Calculated properties

We ran diffusion Monte Carlo on cohesion (with LDA's fixed nodes) on tetragonal Be$_{7}$P$_{2}$Se$_{4}$ in P$\bar{4}$m2, No. 115 and found that its E$_{coh}$ (DMC) is 3.84 eV per atom.
When zircon-type scandium phosphate is calculated with diffusion Monte Carlo on cohesion (with LDA's fixed nodes), the E$_{coh}$ (DMC) is 6.26 eV per atom.
We ran diffusion Monte Carlo on cohesion (with LDA's fixed nodes) on cubic CsVN$_{2}$ in Fd$\bar{3}$m, No. 227 and found that its E$_{coh}$ (DMC) is 4.45 eV per atom.
When tetragonal Be$_{11}$C$_{4}$N$_{2}$ in P$\bar{4}$m2, No. 115 is calculated with diffusion Monte Carlo on cohesion (with LDA's fixed nodes), the E$_{coh}$ (DMC) is 5.02 eV per atom.
We ran diffusion Monte Carlo on cohesion (with LDA's fixed nodes) on tetragonal beryllium phosphide in P4$_{2}$/nmc, No. 137 and found that its E$_{coh}$ (DMC) is 3.66 eV per atom.
When AsSeI in C2/m is calculated with diffusion Monte Carlo on cohesion (with LDA's fixed nodes), the E$_{coh}$ (DMC) is 2.32 eV per atom.
When Ca5SiSb2 in R-3m is calculated with diffusion Monte Carlo on cohesion (with LDA's fixed nodes), the E$_{coh}$ (DMC) is 3.21 eV per atom.
We ran diffusion Monte Carlo on cohesion (with LDA's fixed nodes) on rhombohedral Cs$_{3}$Li$_{3}$As$_{2}$ in R$\bar{3}$m, No. 166 and found that its E$_{coh}$ (DMC) is 2.22 eV per atom.
When rhombohedral Ba$_{2}$AsI in R$\bar{3}$m, No. 166 is calculated with diffusion Monte Carlo on cohesion (with LDA's fixed nodes), the E$_{coh}$ (DMC) is 3.80 eV per atom.
We ran diffusion Monte Carlo on cohesion (with LDA's fixed nodes) on orthorhombic Ba$_{2}$BeP$_{2}$ in Ibam, No. 72 and found that its E$_{coh}$ (DMC) is 3.81 eV per atom.
We ran diffusion Monte Carlo on cohesion (with LDA's fixed nodes) on α-selenium dioxide and found that its E$_{coh}$ (DMC) is 3.32 eV per atom.